Computed values

[r2SCAN] HfIr2Mn [No. 47], neutral missing Ir atom (site 2 of 2), supercell of 32 atoms: density of states within about 0.4 eV of the Fermi energy = 0.341 states/eV per atom, net spin magnetization integrated over the cell = 0.000 μ_B, largest on-site spin moment = 3.977 μ_B
[r2SCAN] AsB5P2Sb2(100) surface [No. 5], film thickness 15.3 Å: CBM depth below vacuum = 4.4 eV
[LDA] Np2NSb [R-3m]: density of states within about 0.2 eV of the Fermi energy = 2.632 states/eV per atom, mean Fermi velocity ⟨vF⟩ = 1.092 10⁵ m/s, degree of spin polarisation around EF = 73.34 %, largest on-site spin moment = 2.809 μ_B
[r2SCAN] CaIrNiP2 [No. 119], substitutional As on the P site, 1-in-10 replacement: density of states within about 0.4 eV of the Fermi energy = 0.508 states/eV per atom